Simulation summary

DFT-LDA gives perovskite BaTiO3 with 2 Ca for Ba in 8 formula units (one quasi-random cell, stress-free) (remark: not checked against measurements; the perovskite cell's tilts and polarity may come from its cation order) a total energy relative to the perovskite end members (0.75 BaTiO3 + 0.25 CaTiO3) of 111.6 meV per formula unit.